DFT results

Calculations on Pt dissolved in RhSi [Pnma] (chemical potentials bounded by the elemental phases or spontaneous vacancy formation, competing compounds not considered) with RPBE on r²SCAN geometries (remark: the same calculation in r2SCAN missed its lab check) yield an equilibrium activation energy of diffusion by Rh vacancies, from its most stable site (Rh-rich) of 5.26 eV and an equilibrium activation energy of diffusion by Rh vacancies, from its most stable site (Si-rich) of 3.68 eV.

Calculations on outward migration of boron at the Co/Si-terminated (100) surface of CoSi (1.3 B atoms/nm², from the lowest-energy site at a depth of 2.15–4.3 Å to the lowest-energy site within 2.15 Å below the surface) with BEEF-vdW on rescaled rev-vdW-DF2 geometries (remark: not checked against measurements; metastable, as a structure with a displaced host atom lies lower; the saddle leads to a state with a displaced host atom; not the effective barrier, as the route passes a lower minimum that would trap the atom) yield an energy of the saddle point relative to the starting site (without zero-point energy) of 0.15 eV.